Computed values

Formula  Case  Method  Remark  Molecular adsorption energy (negative if bound) [eV]
clean Pt(111) surface  tricarbonyl(trimethylenemethane)ruthenium adsorbed on a full inhibitor layer of aniline (bound by aniline → aniline*; 1.8 per nm²), 1.67 nm² of surface per supercell  rev-vdW-DF2//r2SCAN+rVV10  not checked against measurements; it binds more strongly between the inhibitors  -0.57